Formula	Symmetry	System	Functional	Remark	Result
orthorhombic SrMg5In2(0 1 0) surface	Immm, orthorhombic	4.3 Å thick	HSEsol	-	workfunction 3.2 eV
trigonal Hf3SnS4Se4	P3m1, trigonal	point defect Br_S (site 2 of 4), 1 of 12 replaced	r2SCAN+D3(BJ)	doubtful: the moment doesn't fit the electron count, so bands are partly filled on this k-mesh	net μ_spin per cell 0.560 Bohr magnetons; largest single-site spin moment (m_max) 0.099 Bohr magnetons
In4Ga3As6Sb	Cm	Se substituting for As (site 2 of 6), 1 in 18	SCAN+rVV10	-	calculated E_LUMO − E_HOMO 0.000 eV
Ca3ZnAl3Sn2	P31m	-	hybrid DFT (HSE06)	-	electronic DOS in a window of about ±0.4 eV centered on the Fermi energy 0.290 states/eV per atom
hexagonal BaPtZn(11-20) surface	P6_3/mmc, hexagonal	6.6 Å thick	optB88-vdW	-	electronic DOS in a window of about ±0.2 eV centered on the Fermi energy 0.440 states/eV per atom
triclinic Cu2C3S3	P-1, triclinic	point defect Cd_Cu (site 3 of 3), 1 of 8 replaced	DFT (r2SCAN)	-	lattice parameter along the a axis 3.993 Å; b 8.184 Å; lattice constant c 8.404 Å; ⟨d⟩ from the doped site to its 3 NNs 2.560 Å; per-atom volume change ΔV/V0 3.164 %
tetragonal Ti2CuH2(1 0 0) surface	I4/mmm, tetragonal	9.3 Å thick	DFT (r2SCAN)	-	workfunction 3.8 eV
rhombohedral Cu2Sn3	R-3c, rhombohedral	-	DFT (r2SCAN)	-	average volume per atom 21 Å^3/atom